{"compound": "monoclinic HfO2", "system": "Cu_Hf defect, net spin 1 μB at charge 0 and 2 μB at charge -1, in a metastable form at charge -1", "method": "r2SCAN meta-GGA", "remark": "the same atoms are lower as another defect; a lower electronic state was found; from an extrapolated curve; such values missed their lab check", "relaxation energy (charge 0, from the geometry of charge -1) [eV]": 1.15}
{"compound": "bare Mo(110) slab", "system": "reaction [C2H5S]* + MoCl5 → Cl* + [C2H5S]MoCl4 at a full inhibitor layer of ethanethiol (bound by EtSH → C2H5S* + ½ H2; 5.9 per nm²), 1.54 nm² cell, gas at 10 Pa", "method": "transition-state theory on rev-vdW-DF2//r²SCAN+rVV10", "remark": "not checked against measurements; each molecule is taken to wait as the bound ion; from a constrained structure, not a true saddle; the adsorbed precursor is ionized, so this holds only at about one per cell; the products lie above the transition state; the top may be a constrained point on the way into the layer; with estimated vibrations", "log10 of the net rate per site in s⁻¹, ignoring competing reactions (250 °C)": -3.3, "log10 of the net rate per site in s⁻¹, ignoring competing reactions (400 °C)": 0.2, "log10 of the net rate per site in s⁻¹, ignoring competing reactions (550 °C)": 1.5}